First-principles data

Compound & Case & Functional & Remark & Gas-phase electronic part of the Gibbs energy barrier at 25 °C [kJ/mol] & Continuum solvation part of the Gibbs energy barrier at 25 °C [kJ/mol] & Zero-point part of the Gibbs energy barrier at 25 °C [kJ/mol] & Thermal enthalpy part of the Gibbs energy barrier at 25 °C [kJ/mol] & Entropic (-TΔS) part of the Gibbs energy barrier at 25 °C [kJ/mol] \\
\hline
the aqueous oxidation of the Ge-Ge bond of GeH(GeH3)(OH)-GeH3 (a cluster model of germanium) by H2O2 with HF & 3 further explicit waters, etchant at 1 mol/L, its parts already together, multistep oxidation & ωB97M-V/SMD//B3LYP-D4 & this method missed its lab check; ωB97M-V's barriers for Ge and SiGe are far above those from measured etch rates & 116.9 & -26.4 & -4.9 & 3.6 & 45.5 \\